crystal & case & theory & mode KE fraction on one Si (1.74 Å from defect N) & mode KE fraction on one Si (1.72 Å from defect N) & modal KE fraction (nearby Si, maximum of 4 values) & mode kinetic energy fraction on the 2nd-largest contributor of 4 nearby Si atoms & modal KE fraction (nearby Si, 3rd highest value of 4) & fraction of the mode's kinetic energy on a nearby Si atom (4th largest contribution among 4 such atoms) \\
\hline
diamond cubic elemental silicon & O–N defect pair (O$_\text{i}$–N$_\text{i}$), charge +1, Cs symmetry, local vibrational mode: the 5th highest of 6, mostly of atoms other than the defect's N and O & DFT (r2SCAN) & 0.26 & 0.17 & 0.13 & 0.13 & 0.09 & 0.08 \\